DFT results

- Ru2Ta [Cmmm, #65]: r2SCAN meta-GGA lowest optical phonon at the zone centre (negative if imaginary) 95.26 cm⁻¹
- Cu3NaSe2 [P-3m1, #164]: PET-OMAD-S (machine-learned potential) lowest optical phonon at the zone centre (negative if imaginary) 42.65 cm⁻¹
- AsRhTe [P2_13, #198]: r²SCAN+D3(BJ)-ATM lowest optical phonon at the zone centre (negative if imaginary) 106.1 cm⁻¹, birefringence (extraordinary less ordinary index) 0.000
- Br3HgLi [C2/m, #12], +0.5% biaxial strain in the (001) plane: HSE06+D3(BJ) lowest optical phonon at the zone centre (negative if imaginary) 16.28 cm⁻¹